First-principles data

| Formula | System | Theory | Remark | E<sub>a</sub> from the adsorbed state [eV] | E<sub>TS</sub> relative to separated reactants [eV] | Reverse activation energy from the adsorbed products [eV] | Energetic span δE, max(E<sub>j</sub> − E<sub>i</sub>) with state j after state i, desorption included [eV] |
|---|---|---|---|---|---|---|---|
| α-cristobalite SiO<sub>2</sub>(101) with 4.9 single Si-OH groups per nm² | reaction O-SiMe3* + ZnEt2 → O-ZnEt* + SiMe3Et (inhibitor's displacement; following O-H* + SiMe3(NMe2) → O-SiMe3* + HNMe2; the grafted Si is bonded to one O of the surface), surface cell area 1.63 nm² | ωB97M-V//r2SCAN+rVV10 | not checked against measurements | 1.97 | 1.22 | 1.71 | 1.97 |